Calculated properties

r2SCAN predicts that NiPd2Al3 intermetallic (space group P4/mmm) has an unscreened plasma energy of the conduction electrons of 7.37 eV, a lowest bare plasma energy over all polarisations of 6.90 eV, a lowest plasmon excitation energy of 18.08 eV, a plasmonic figure of merit −ε′/ε″ at 633 nm of 1.0, a percentage of solar radiation absorbed by an opaque slab of 31 % and a luminous transmittance of a 10 nm thick film of 61 %. r2SCAN gives CaNiAs2 (space group I4/mmm) an unscreened plasma energy of the conduction electrons of 4.85 eV, a lowest bare plasma energy over all polarisations of 1.51 eV, a lowest plasmon excitation energy of 15.93 eV, a plasmonic figure of merit −ε′/ε″ at 633 nm of 0.94, a percentage of solar radiation absorbed by an opaque slab of 37 % and a luminous transmittance of a 10 nm thick film of 48 %. r2SCAN+rVV10 gives 1T-chromium diselenide an unscreened plasma energy of the conduction electrons of 3.98 eV, a lowest bare plasma energy over all polarisations of 3.27 eV, a lowest plasmon excitation energy of 20.71 eV, a percentage of solar radiation absorbed by an opaque slab of 56 %, a luminous transmittance of a 10 nm thick film of 46 % and a hyperbolic window width of 0.00 eV. r2SCAN predicts that TaRuCu2 intermetallic (space group I4/mmm) has an unscreened plasma energy of the conduction electrons of 4.73 eV, a lowest bare plasma energy over all polarisations of 3.72 eV, a lowest plasmon excitation energy of 16.18 eV, a percentage of solar radiation absorbed by an opaque slab of 42 %, a luminous transmittance of a 10 nm thick film of 12 % and a hyperbolic window width of 0.00 eV. r2SCAN predicts that Rh2IrGa3 intermetallic (space group P4/mmm) has an unscreened plasma energy of the conduction electrons of 4.80 eV, a lowest bare plasma energy over all polarisations of 4.64 eV, a lowest plasmon excitation energy of 19.62 eV, a percentage of solar radiation absorbed by an opaque slab of 47 %, a luminous transmittance of a 10 nm thick film of 27 % and a hyperbolic window width of 0.00 eV. r2SCAN predicts that strontium platinum nitride (Sr4PtN) (space group C2/c) has an unscreened plasma energy of the conduction electrons of 2.18 eV, a lowest bare plasma energy over all polarisations of 1.25 eV, a lowest plasmon excitation energy of 8.78 eV, a percentage of solar radiation absorbed by an opaque slab of 59 %, a luminous transmittance of a 10 nm thick film of 57 % and a hyperbolic window width of 0.00 eV. r2SCAN predicts that HfPd6Au5 intermetallic (space group Cmmm) has an unscreened plasma energy of the conduction electrons of 4.82 eV, a lowest bare plasma energy over all polarisations of 4.69 eV, a plasmonic figure of merit −ε′/ε″ at 633 nm of 0.07, a percentage of solar radiation absorbed by an opaque slab of 39 %, a luminous transmittance of a 10 nm thick film of 21 % and a hyperbolic window width of 0.00 eV. r2SCAN predicts that La2Pd6Cu intermetallic (space group C2/m) has an unscreened plasma energy of the conduction electrons of 3.10 eV, a lowest bare plasma energy over all polarisations of 2.63 eV, a lowest plasmon excitation energy of 9.09 eV, a percentage of solar radiation absorbed by an opaque slab of 47 %, a luminous transmittance of a 10 nm thick film of 25 % and a hyperbolic window width of 0.00 eV. r2SCAN predicts that Nb6NiRu5 (space group C2/m) has an unscreened plasma energy of the conduction electrons of 3.32 eV, a lowest bare plasma energy over all polarisations of 2.95 eV, a lowest plasmon excitation energy of 12.29 eV, a percentage of solar radiation absorbed by an opaque slab of 36 %, a luminous transmittance of a 10 nm thick film of 12 % and a hyperbolic window width of 0.00 eV. r2SCAN gives Mg2Pd3Ag intermetallic (space group Cmmm) an unscreened plasma energy of the conduction electrons of 6.20 eV, a lowest bare plasma energy over all polarisations of 5.68 eV, a plasmonic figure of merit −ε′/ε″ at 633 nm of 0.54, a percentage of solar radiation absorbed by an opaque slab of 33 %, a luminous transmittance of a 10 nm thick film of 32 % and a hyperbolic window width of 0.00 eV. r2SCAN predicts that C4 N1 Zr5 (space group R-3m) has an unscreened plasma energy of the conduction electrons of 4.00 eV, a lowest bare plasma energy over all polarisations of 3.19 eV, a lowest plasmon excitation energy of 15.94 eV, a percentage of solar radiation absorbed by an opaque slab of 56 %, a luminous transmittance of a 10 nm thick film of 32 % and a hyperbolic window width of 0.00 eV. r2SCAN gives Zr2Fe3Rh intermetallic (space group P6_3/mmc) an unscreened plasma energy of the conduction electrons of 2.61 eV, a lowest bare plasma energy over all polarisations of 2.49 eV, a lowest plasmon excitation energy of 16.18 eV, a plasmonic figure of merit −ε′/ε″ at 633 nm of 0.06, a percentage of solar radiation absorbed by an opaque slab of 36 % and a luminous transmittance of a 10 nm thick film of 16 %. r2SCAN predicts that P1 Se2 Y3 (space group Immm) has an unscreened plasma energy of the conduction electrons of 4.78 eV, a lowest bare plasma energy over all polarisations of 3.56 eV, a lowest plasmon excitation energy of 2.08 eV, a transparency window width above the plasmon energy of 0.41 eV, a plasmonic figure of merit −ε′/ε″ at 633 nm of 0.45 and a percentage of solar radiation absorbed by an opaque slab of 49 %. r2SCAN predicts that Y3Pt3In2Sn intermetallic (space group Amm2) has an unscreened plasma energy of the conduction electrons of 3.81 eV, a lowest bare plasma energy over all polarisations of 2.53 eV, a lowest plasmon excitation energy of 13.83 eV, a percentage of solar radiation absorbed by an opaque slab of 48 %, a luminous transmittance of a 10 nm thick film of 24 % and a hyperbolic window width of 0.00 eV. r2SCAN predicts that Ba5ZnIn4 intermetallic (space group P4/mmm) has an unscreened plasma energy of the conduction electrons of 3.82 eV, a lowest bare plasma energy over all polarisations of 2.93 eV, a lowest plasmon excitation energy of 9.45 eV, a plasmonic figure of merit −ε′/ε″ at 633 nm of 0.62, a percentage of solar radiation absorbed by an opaque slab of 37 % and a luminous transmittance of a 10 nm thick film of 35 %. r2SCAN gives MgIr4Ga3 intermetallic (space group R-3m) an unscreened plasma energy of the conduction electrons of 5.36 eV, a lowest bare plasma energy over all polarisations of 5.02 eV, a lowest plasmon excitation energy of 19.81 eV, a percentage of solar radiation absorbed by an opaque slab of 46 %, a luminous transmittance of a 10 nm thick film of 29 % and a hyperbolic window width of 0.00 eV.